formula; symmetry; system; theory; remark; result
CeCuOS; P4/nmm; -; HSE; -; heat of formation -2.37 eV atom⁻¹
TeAsCl; P3m1; -; PET-MAD-S 1.6+D3(BJ) (machine-learned potential); -; heat of formation -0.40 eV atom⁻¹
SiSbTe3; P21/m; -; rVV10; without LO-TO splitting; highest-frequency Γ mode without LO–TO splitting 250 cm⁻¹
NaPbSeI; R3m; -; r²SCAN; -; theoretical band gap Eg 2.38 eV
MgPb2I6; C2/m; -3% uniaxial strain along [010]; optB88-vdW; -; "strain energy per atom 3.040 meV atom⁻¹; uniaxial stress (+ tensile, − compressive) -0.803 GPa"
Zr2AlN; R3m; -; r²SCAN; -; "N(E) within ~0.2 eV of EF 0.393 states/eV per atom; average Fermi velocity 4.659 10⁵ m/s; ħω_p (directional average) 3.926 eV; unscreened plasma energy in the basal plane 4.304 eV; free-carrier plasma energy in the c direction 3.033 eV; direction-averaged ρλ 16.71 10⁻¹⁶ Ω m²"
BaInO6I; P312; -; DFT-LDA; doubtful; hole effective mass (harmonic mean over directions) 5.492 mₑ
Cd3SnSe4; I-42m; +1% uniaxial strain along [100]; r²SCAN; -; lowest zone-center optical phonon frequency (negative if imaginary) 32.65 cm⁻¹
Hf2VMoGa2; P-4m2; -; DFT-LDA; -; average volume per atom 16.3 Å³ per atom
CrCl3; R-3c; -; r²SCAN; without LO-TO splitting; highest-frequency Γ mode without LO–TO splitting 334 cm⁻¹
WC-type MoN; P-6m2; -; DFT-LDA; -; "N(E) within ~0.2 eV of EF 0.517 states/eV per atom; average Fermi velocity 6.524 10⁵ m/s"
Ti2TaBi; P4/mmm; -; HSE; -; heat of formation -0.14 eV atom⁻¹
Ag2PbBr4; C2/m; +0.75% biaxial strain in the (010) plane; r²SCAN; doubtful: it relaxed to a cell whose proportions differ from the given one's by over 8%; "strain energy per atom 0.301 meV atom⁻¹; mean in-plane stress (negative in compression) 0.199 GPa"
Li9NTe3; Pm-3m; -; PET-OMat-S (machine-learned potential); -; average volume per atom 17.4 Å³ per atom
GeSi3C4; P-4m2; +3% uniaxial strain along [001]; r²SCAN; -; "strain energy per atom 10.01 meV atom⁻¹; uniaxial stress (+ tensile, − compressive) 10.19 GPa"
Hg3ZnS2Te2; Amm2; -; GGA-PBEsol; -; bulk elastic modulus 51 GPa